First-principles data

We ran r²SCAN on Nb2GeO6 [C2/c] and found that its calculated bandgap is 2.10 eV.
When Zn2TlAlCl4 [Cm] is calculated with rSCAN, the calculated bandgap is 0.00 eV.
When MgZn6Se5Te2 [R3m] is calculated with SCAN+rVV10, the calculated bandgap is 0.65 eV.
We ran GGA-PBEsol on Cs6GaBAs4 [C2] and found that its calculated bandgap is 1.36 eV.